DFT results

PtCrTaO6 (P42nm)
functional: PBEsol+U
highest polar longitudinal frequency: 819 cm-1

ordered In₀.₅Al₀.₅N (I-42d, No. 122)
functional: r²SCAN
percent change of axes for 1 percent of volume (a): 0.32
percent change of axes for 1 percent of volume (c): 0.36

gamma′-GaSe, holes in the valence band
functional: r2SCAN with spin–orbit coupling
Seebeck coefficient at 900 K (doping 1e+18 per cm³): 574 μV/K
Seebeck coefficient at 900 K (doping 1e+19 per cm³): 377 μV/K
Seebeck coefficient at 900 K (doping 1e+20 per cm³): 190 μV/K
Seebeck coefficient at 900 K (doping 1e+21 per cm³): 59 μV/K

SnIn₂Te₄ (I-4, No. 82)
functional: r2SCAN with spin–orbit coupling
remark: The undoped crystal's own electrons and holes change the coefficient by 10 μV/K or more up to 10¹⁹ per cm³ at 600 K and up to 10¹⁹ at 900 K, and the second set's often at heavier doping and lower temperature too. Those values, of which some even have their sign reversed, hang on the gap, and on giving electrons and holes the same relaxation time. r2SCAN usually makes a gap too narrow. HSE06 gives these bands a gap of 0.66 eV
undoped conductivity over relaxation time (a, 300 K): 0.00061 ×10¹⁸ per Ω m s
undoped conductivity over relaxation time (a, 600 K): 0.11 ×10¹⁸ per Ω m s
undoped conductivity over relaxation time (a, 900 K): 0.76 ×10¹⁸ per Ω m s
undoped conductivity over relaxation time (c, 300 K): 0.00061 ×10¹⁸ per Ω m s
undoped conductivity over relaxation time (c, 600 K): 0.10 ×10¹⁸ per Ω m s
undoped conductivity over relaxation time (c, 900 K): 0.68 ×10¹⁸ per Ω m s

Cd₃PrP₃ (P6₃/mmc, No. 194)
functional: r²SCAN
highest phonon frequency: 357 cm-1
highest longitudinal phonon frequency at gamma: 321 cm-1
mean phonon frequency: 161 cm-1
Debye temperature of the mean phonon frequency: 310 K
widest phonon gap: 27 cm-1
zero point energy: 30.0 meV/atom

CuIn2AsTe2 (I-4m2), electrons
functional: r2SCAN with spin–orbit coupling
remark: The undoped crystal's own electrons and holes change the coefficient by 10 μV/K or more up to 10¹⁸ per cm³ at 600 K and up to 10¹⁹ at 900 K, and the second set's often at heavier doping and lower temperature too. Those values hang on the gap, and on giving electrons and holes the same relaxation time. r2SCAN usually makes a gap too narrow. HSE06 gives these bands a gap of 0.44 eV
Seebeck coefficient at 600 K (doping 1e+18 per cm³): -91 μV/K
Seebeck coefficient at 600 K (doping 1e+19 per cm³): -95 μV/K

Tl₂PbCuN₆O₁₂ (Fmmm, No. 69)
functional: r²SCAN
highest phonon frequency: 1391 cm-1
mean phonon frequency: 433 cm-1
Debye temperature of the mean phonon frequency: 831 K
widest phonon gap: 418 cm-1
zero point energy: 80.5 meV/atom
isochoric specific heat at 298 K: 0.414 J/(g K)

RhAg₂CaF₈ (P2/m, No. 10)
functional: PBEsol+U
remark: has imaginary modes; without LO-TO splitting
highest zone-center phonon: 572 cm-1

CuNa₂P (Cmcm, No. 63)
functional: r²SCAN
electronic permittivity: 8.77
ionic permittivity: 5.60
refractive index: 2.96
birefringence: 1.110
reflectance below the gap: 0.245
electronic polarisability: 13.4 Å³ per formula unit

BiAsTe₃ (P2₁/m, No. 11)
functional: HSE06 with spin–orbit coupling
undoped conductivity over relaxation time (300 K): 0.0019 ×10¹⁸ per Ω m s
undoped conductivity over relaxation time (600 K): 0.26 ×10¹⁸ per Ω m s
undoped conductivity over relaxation time (900 K): 1.6 ×10¹⁸ per Ω m s

Ca2YBiO6 (R3)
functional: r²SCAN
remark: signs depend on the cell's orientation
electrons' part of the Pockels coefficient (r33): 1.42 pm/V
electrons' part of the Pockels coefficient (r22): -1.62 pm/V
electrons' part of the Pockels coefficient (r13): -0.75 pm/V
electrons' part of the Pockels coefficient (r51): -0.78 pm/V
electrons' part of the Pockels coefficient (r11): -0.60 pm/V
electrons' part of the Pockels coefficient (r41): 0.00 pm/V

MoLa₂O₆ (P2₁/c, No. 14), at 300 K
functional: r²SCAN
cubic forces at classical thermal displacements percent of harmonic: 16
four phonon percent of heat carrying phonons scattering: 10
tunnelling percent of conductivity: 25

CsAu3S2 (P-3m1), holes
functional: HSE06 with spin–orbit coupling
highest power factor over relaxation time (300 K): 7.4 ×10¹⁰ W/(m K² s)
highest power factor over relaxation time (600 K): 19 ×10¹⁰ W/(m K² s)
highest power factor over relaxation time (900 K): 34 ×10¹⁰ W/(m K² s)

UCdSr₂O₆ (P2₁/c, No. 14), holes in the valence band
functional: HSE06 with spin–orbit coupling
Seebeck coefficient at 300 K (doping 1e+18 per cm³): 658 μV/K
Seebeck coefficient at 300 K (doping 1e+19 per cm³): 460 μV/K
Seebeck coefficient at 300 K (doping 1e+20 per cm³): 270 μV/K
Seebeck coefficient at 300 K (doping 1e+21 per cm³): 116 μV/K

BiCuOS (P4/nmm)
functional: r²SCAN
electronic permittivity: 10.9
ionic permittivity: 91.2
refractive index: 3.31
birefringence: 0.209
reflectance below the gap: 0.287
electronic polarisability: 11.8 Å³ per formula unit

CaNi₂O₅ (Pmmn, No. 59), at 300 K
functional: r2SCAN+U
median free path (heat carriers): 51 nm
median speed (heat carriers): 3.6 km/s
median lifetime (heat carriers): 11 ps

ZrRhSb (F-43m)
functional: HSE06 with spin–orbit coupling
undoped carriers of each sign (900 K): 2.5e+16 per cm³

Fe₂CaSi₄O₁₂ (C2, No. 5)
functional: r2SCAN+U and HSE06
remark: signs depend on the cell's orientation
piezoelectric stress coefficient (e34): -0.07 C/m²
piezoelectric stress coefficient (e36): 0.15 C/m²

SnTeSe₄ (P2/m, No. 10)
functional: HSE06 with spin–orbit coupling
undoped carriers of each sign (300 K): 2.2e+17 per cm³
undoped carriers of each sign (600 K): 5.8e+18 per cm³
undoped carriers of each sign (900 K): 2.2e+19 per cm³

NaBa₄CuO₁₀C₂ (I-42m, No. 121)
functional: HSE06
electronic permittivity: 3.33
refractive index: 1.83
birefringence: 0.060
reflectance below the gap: 0.085
electronic polarisability: 27.3 Å³ per formula unit

Bi₂Ca₂Sr₂O (I4/mmm, No. 139)
functional: HSE06 with spin–orbit coupling
undoped carriers of each sign (600 K): 9.3e+15 per cm³
undoped carriers of each sign (900 K): 2.2e+17 per cm³

RbScS₂O₈ (P-3m1, No. 164)
functional: r²SCAN
remark: has imaginary modes; without LO-TO splitting
highest zone-center phonon: 1297 cm-1

AlY₃O₆ (Cmc2₁, No. 36)
functional: r²SCAN
electron Frohlich coupling: 2.33
electron polaron binding: 167 meV
electron polaron mass: 1.1 m_e
hole Frohlich coupling: 4.67
hole polaron binding: 347 meV
mean longitudinal polar phonon: 69 meV

Ag2NiVS4 (P-42m)
functional: r²SCAN
remark: has imaginary modes; may be too low, without LO-TO splitting
highest phonon frequency: 437 cm-1

BiCa₂Na₃O₆ (Fddd, No. 70)
functional: r²SCAN
static dielectric constant: 10

GaCoDy₃Se₇ (P6₃, No. 173)
functional: r²SCAN
mean on site force constant (Dy): 99 N/m
mean on site force constant (Co): 64 N/m
mean on site force constant (Ga): 172 N/m
mean on site force constant (Se): 109 N/m

Ti3TeO8 (P1), electrons
functional: r2SCAN with spin–orbit coupling
Seebeck coefficient at 600 K (doping 1e+18 per cm³): -790 μV/K
Seebeck coefficient at 600 K (doping 1e+19 per cm³): -592 μV/K
Seebeck coefficient at 600 K (doping 1e+20 per cm³): -394 μV/K
Seebeck coefficient at 600 K (doping 1e+21 per cm³): -198 μV/K

In₃BiS₄ (Cc, No. 9), free carriers (electrons)
functional: r2SCAN with spin–orbit coupling
remark: The undoped crystal's own electrons and holes change the coefficient by 10 μV/K or more up to 10¹⁸ per cm³ at 900 K, and the second set's often at heavier doping and lower temperature too. Those values hang on the gap, and on giving electrons and holes the same relaxation time. r2SCAN usually makes a gap too narrow. HSE06 gives these bands a gap of 1.05 eV
Seebeck coefficient at 300 K (doping 1e+18 per cm³): -338 μV/K
Seebeck coefficient at 300 K (doping 1e+19 per cm³): -155 μV/K
Seebeck coefficient at 300 K (doping 1e+20 per cm³): -44 μV/K

Bi₂AsS₂ (C2/m, No. 12), at 600 K
functional: r2SCAN+rVV10
frequency below which heat is carried (50%): 31 cm-1
frequency below which heat is carried (90%): 75 cm-1

Ir₂SrP₂ (P3₂21, No. 154), at 600 K
functional: r²SCAN
median free path (heat carriers): 29 nm
median speed (heat carriers): 2.3 km/s
median lifetime (heat carriers): 12 ps

Ni₅Se₄O₁₂Br₂ (P-1, No. 2), at 600 K
functional: r2SCAN+U
median free path (heat carriers): 17 nm
median speed (heat carriers): 2.4 km/s
median lifetime (heat carriers): 6.8 ps

Sn₂Ag₃Ge₃P₆ (I-43m, No. 217), free carriers (electrons)
functional: HSE06 with spin–orbit coupling
Seebeck coefficient at 900 K (doping 1e+18 per cm³): -99 μV/K
Seebeck coefficient at 900 K (doping 1e+19 per cm³): -200 μV/K
Seebeck coefficient at 900 K (doping 1e+20 per cm³): -234 μV/K
Seebeck coefficient at 900 K (doping 1e+21 per cm³): -94 μV/K